DFT results

Q: What does DFT-PBEsol give for Al₂GaIn₂B₃P₈ (space group P222, #16)?
A: The formation energy is -0.15 eV/atom.

Q: What does RPA@r2SCAN give for B₂CV₆ (space group R-3, #148)?
A: The formation energy is -0.27 eV/atom.

Q: What does DFT-HSE06 give for a neutral Mo-on-Te antisite (site 2 of 5) in ordered W₀.₂₅Mo₀.₇₅Se₀.₇₅Te₁.₂₅ (space group P1, #1) (24-atom cell, from the pure elements) (remark: doubtful: it includes the strain energy of another functional's geometry)?
A: The formation energy is 4.20 eV.

Q: What does DFT-HSE06 give for a neutral Mg-on-Y antisite in Zn₃YMg₃ (space group P6₃/m, #176) (28-atom cell)?
A: The density of states within about 0.4 eV of the Fermi level is 0.342 states/eV per atom.

Task: estimate the DFT-r2SCAN result for a Cd-for-Zn substitution (site 2 of 5) in Zn₁₂CuAg₃ (space group P4/mmm, #123) (8.33% Cd).
Answer: lattice constant a 3.932 Å, lattice constant c 15.34 Å, mean distance from the doped site to its 12 nearest neighbours 2.846 Å and change in volume per atom 3.107 %

Q: What does DFT-PBEsol give for AlGa₂Hf₂(100) (space group Fdd2, #43) (11.6 Å film)?
A: The work function is 4.05 eV.

Q: What does DFT-HSE06 give for the (11-20) surface of CsBrF6 (space group R-3m) (5.8 Å film)?
A: The theoretical band gap is 5.20 eV.

Q: What does HSE12 give for In₂MgSe₄(101) (space group I-42m, #121) (20.7 Å film)?
A: The electron affinity is 4.58 eV.

Q: What does HSE12 give for CuFeHf₂(110) (space group P4/mmm, #123) (8.8 Å film) (remark: doubtful: it includes the strain energy of another functional's geometry)?
A: The surface energy is 1.80 J/m2.

Q: What does DFT-PBEsol give for AgCu2Cl4 (space group P-42m)?
A: The lattice constant a is 5.191 Å and the lattice constant c is 5.874 Å.

Task: estimate the mBEEF result for an Au-for-Pt substitution (next to 5 Ag and 3 Pt) in Ag₅Pt₅Sr₂ (space group Pmmm, #47) (1 in 10) (remark: doubtful: it includes the strain energy of another functional's geometry).
Answer: substitution energy -0.10 eV

Q: What does DFT-HSE06 give for a neutral missing Ga atom in GaZnHf₄N₂ (space group P-6m2, #187) (32-atom cell, from the pure elements) (remark: doubtful: it includes the strain energy of another functional's geometry)?
A: The formation energy is 3.31 eV.

Q: What does optPBE-vdW give for Nb₂TiAs (space group I-4, #82)?
A: The density of states within about 0.4 eV of the Fermi level is 0.843 states/eV per atom.

Q: What does rev-vdW-DF2 give for RuPS(100) (space group P2₁/c, #14) (10.7 Å film)?
A: The ionization energy is 5.45 eV.

Q: What does DFT-HSE06 give for RhIrTi₂(001) (space group Cmcm, #63) (6.4 Å film)?
A: The theoretical band gap is 0.00 eV.

Task: estimate the SevenNet-l3i5 (machine-learned potential) result for a neutral Ti interstitial in MgHfTi2O7 (space group C2) (33-atom cell, from the pure elements).
Answer: formation energy 1.22 eV

Task: estimate the DFT-HSE06 result for Cs3RbCd2Pb2 (space group Pm).
Answer: theoretical widest gap near the Fermi level 0.611 eV and theoretical gap between filled and empty levels 0.611 eV

Q: What does DFT-r2SCAN give for a neutral missing O atom (site 2 of 4) in ZnCu₂O₄ (space group R3m, #160) (28-atom cell)?
A: The density of states within about 0.4 eV of the Fermi level is 0.568 states/eV per atom.

Task: estimate the DFT-r2SCAN result for ordered SrS₀.₂Se₀.₈(100) (space group I4/mmm, #139) (6.5 Å film).
Answer: surface energy 0.89 J/m2

Task: estimate the TM result for monoclinic TiBa₂O₄.
Answer: theoretical widest gap near the Fermi level 4.201 eV and theoretical gap between filled and empty levels 4.201 eV

Q: What does PET-OMat-S (machine-learned potential) give for Al₄Pt₇Pd₅ (space group Amm2, #38)?
A: The shear modulus (Hill average) is 63.12 GPa, the Young's modulus (Hill average) is 170.2 GPa, the highest zone-centre vibration of the computed cell is 305.8 cm⁻¹, the energy of mixing from Pt3Al and Pd3Al in the P4/mbm structure is -10.38 meV/atom, the Poisson's ratio (Hill average) is 0.348 and the longitudinal speed of sound in a polycrystal is 4.423 km/s.

Task: estimate the DFT-PBEsol result for Ca3PClI2 (space group P4/mmm).
Answer: elastic Debye temperature 273.3 K

Q: What does TASK give for OsLiF₆ (space group R-3, #148)?
A: The largest spin moment on one atom is 2.454 μB.

Q: What does DFT-PBEsol give for a neutral missing U atom in ZrUCsTe₅ (space group Pmma, #51) (32-atom cell)?
A: The density of states within about 0.4 eV of the Fermi level is 0.864 states/eV per atom, the spin polarisation near the Fermi level is 46.14 % and the largest spin moment on one atom is 1.532 μB.

Q: What does LAK give for a neutral missing Ga atom in GaPd₂Mg (space group Fm-3m, #225) (32-atom cell)?
A: The density of states within about 0.4 eV of the Fermi level is 0.398 states/eV per atom.

Task: estimate the SCAN result for CdLa₃Mg₂ (space group Amm2, #38) (remark: doubtful: it includes the strain energy of another functional's geometry).
Answer: energy of mixing from MgLa2 and MgCd2 in the I4/mmm structure -70.83 meV/atom

Task: estimate the DFT-PBEsol result for ZnRh₃Nb₂ (space group P4/mmm, #123) (remark: without LO-TO splitting).
Answer: highest zone-center phonon frequency 233 cm-1

Task: estimate the DFT-PBEsol result for the (001) surface of PoSe3 (space group Im-3m) (11.7 Å film) (remark: doubtful).
Answer: density of states within about 0.2 eV of the Fermi level 0.530 states/eV per atom

Q: What does DFT-PBEsol give for a neutral missing Zn atom in Al₆Zn₂Sr (space group P4/mmm, #123) (36-atom cell, from the pure elements)?
A: The formation energy is 0.81 eV.

Task: estimate the PET-OMat-S (machine-learned potential) result for RhIr₂Fe (space group I4/mmm, #139).
Answer: formation energy -0.05 eV/atom

Q: What does SevenNet-l3i5 (machine-learned potential) give for Co₂CaBP(100) (space group I4mm, #107) (7.2 Å film)?
A: The surface energy is 1.54 J/m2.

Q: What does DFT (LDA) give for MoNb(110) (space group Pm-3m, #221) (6.8 Å film) (remark: doubtful: it includes the strain energy of another functional's geometry)?
A: The surface energy is 3.07 J/m2.